compound & symmetry & case & functional & remark & result \\
\hline
TeSe$_{2}$ & C2/m & under uniaxial strain of -1% in the [001] direction & optB88-vdW & - & energy relative to the unstrained cell 0.385 meV/atom; uniaxial stress, positive in tension -0.425 GPa \\
TlSiS3 & P-31m & +1.5% biaxial strain in the (0001) plane & r2SCAN+D4 & - & energy relative to the unstrained cell 3.951 meV/atom; mean in-plane stress, positive in tension 1.870 GPa \\
TaV$_{2}$SiC$_{4}$ & P3m1 & -1% (10-10) biaxial strain & PET-OMat-S (machine-learned potential) & - & energy relative to the unstrained cell 2.303 meV/atom; mean in-plane stress, positive in tension -3.149 GPa \\
MgZn$_{5}$S$_{4}$Se$_{2}$ & P3m1 & (0001) plane strained biaxially by +2%, remaining dimensions unchanged & MACE-MPA-0 (machine-learned potential) & - & energy relative to the unstrained cell 7.458 meV/atom; mean in-plane stress, positive in tension 2.598 GPa \\
LaAuSe$_{2}$ & C2/m & -3% (001) biaxial strain & DFT-r2SCAN & - & energy relative to the unstrained cell 9.531 meV/atom; mean in-plane stress, positive in tension -1.684 GPa \\
rock-salt InSe & - & +2.25% (001) biaxial strain & optB88-vdW & doubtful: the k-mesh, or the interpolation on it, may be too coarse & energy relative to the unstrained cell 5.569 meV/atom; mean in-plane stress, positive in tension 1.237 GPa \\
TiPd2 & I4/mmm & +2% uniaxial strain along [100] & vdW-DF2 & doubtful & energy relative to the unstrained cell -1.788 meV/atom \\
Cl1 Lu1 O4 Sb2 & No. 123 & +2.4% (100) biaxial strain, out-of-plane dimension fixed & DFT-r2SCAN & - & energy relative to the unstrained cell 9.563 meV/atom; mean in-plane stress, positive in tension 3.932 GPa \\
scheelite ScVO$_{4}$ & - & +1.5% (001) biaxial strain & DFT-r2SCAN & - & energy relative to the unstrained cell 4.911 meV/atom; mean in-plane stress, positive in tension 4.873 GPa \\
Mg$_{3}$BN$_{3}$ & P4/mmm & (001) plane strained biaxially by +3%, remaining dimensions unchanged & TPSS & - & energy relative to the unstrained cell 15.93 meV/atom; mean in-plane stress, positive in tension 7.451 GPa \\
Sc$_{2}$AlN$_{3}$ & I4/mmm & under uniaxial strain of +2.25% in the [001] direction & DFT-r2SCAN & - & energy relative to the unstrained cell 5.001 meV/atom; uniaxial stress, positive in tension 6.701 GPa \\
InAl2N3 & P3m1 & -1% uniaxial strain along [0001] & PET-OMat-S (machine-learned potential) & - & energy relative to the unstrained cell 1.343 meV/atom; uniaxial stress, positive in tension -3.434 GPa \\
Hf$_{2}$GeS$_{4}$Se$_{2}$ & Cm & uniaxial [010] strain of -1.5%, laterally clamped & r2SCAN+rVV10 & - & energy relative to the unstrained cell 2.393 meV/atom; uniaxial stress, positive in tension -2.215 GPa \\
ordered Mg$_{0.5}$Zn$_{0.5}$O & P4/mmm & under uniaxial strain of -0.5% in the [110] direction & DFT (LDA) & - & energy relative to the unstrained cell 0.186 meV/atom; uniaxial stress, positive in tension -1.146 GPa \\
GaAl$_{2}$N$_{3}$ & P-3m1 & +3.6% [0001]/[1-100] shear strain & DFT-r2SCAN & - & energy relative to the unstrained cell 6.130 meV/atom; shear stress 6.312 GPa \\
Mg3MoP4 & Pmn21 & -0.5% uniaxial strain along [100] & DFT-PBEsol & - & energy relative to the unstrained cell 0.060 meV/atom; uniaxial stress, positive in tension -0.162 GPa \\